Computed values

EAM (force field) gives Au4Ag5 (space group I4/mmm) a volume of 16.9 A^3/atom.
BEEF-vdW predicts that monoclinic Ag$_2$HgS$_3$SnTe(0 1 0) surface (space group Cm) (12.3 Å thick) has an IP of 6.10 eV.
DFT-LDA gives tetragonal yttrium niobium nitride Y$_4$NbN$_5$(1 1 0) surface (space group I4) (15.8 Å thick) (remark: doubtful: it includes the strain energy of another functional's geometry) a surface energy of 2.15 J/m^2.
MVS predicts that a (101) film of Au2SiTe4 (about 10 Å thick (on the ordered crystal's own axes)) has a work function of 5.18 eV.
BEEF-vdW gives a Sc dopant on a Zr site (ScZr) (site 4 of 6) in monoclinic zirconium iridium antimonide Zr$_{10}$IrSb$_5$ (space group C2) (substituted fraction x = 1/20) an electronic DOS in a window of about ±0.4 eV centered on the Fermi energy of 0.849 states/eV per atom.
optB88-vdW gives the neutral P vacancy (VP) (site 1 of 3) in tetragonal lanthanum iridium nickel phosphide La$_2$Ir$_3$NiP$_4$ (space group P$\bar{4}$m2) (40-atom host supercell, chemical potentials taken from the elemental phases) (remark: doubtful: it includes the strain energy of another functional's geometry) a formation energy E$_f$ of 1.75 eV.
DFT (PBEsol) predicts that orthorhombic strontium tin telluride SrSn$_2$Te$_3$ (space group Immm) has a volume of 33.1 A^3/atom.
DFT (r2SCAN) gives a Re dopant on a Zr site (ReZr) in tetragonal zirconium sulfide ZrS (space group P4/nmm) (substituted fraction x = 1/16) an a-axis length of 3.584 Å, a cell length c of 5.711 Å, an average distance from the impurity site to the 6 nearest atoms of 2.671 Å and a volumetric strain based on volume per atom of 1.929 %.
DFT-LDA gives monoclinic HfSe$_4$Te$_4$Zr$_3$ (space group Cm) an electronic DOS in a window of about ±0.4 eV centered on the Fermi energy of 0.246 states/eV per atom.
hybrid DFT (HSE06) gives tetragonal magnesium cadmium zinc oxide MgCdZn$_2$O$_4$ (space group I$\bar{4}$m2) a volume of 10.6 A^3/atom.
HISS predicts that hexagonal potassium zinc phosphide KZnP(11$\bar{2}$0) surface (space group P6$_3$/mmc) (10.1 Å thick) (remark: doubtful: it includes the strain energy of another functional's geometry) has a surface energy of 0.59 J/m^2.
DFT (PBEsol) predicts that hexagonal B$_7$CNb$_4$ (space group P$\bar{6}$m2) has a volume of 9.5 A^3/atom.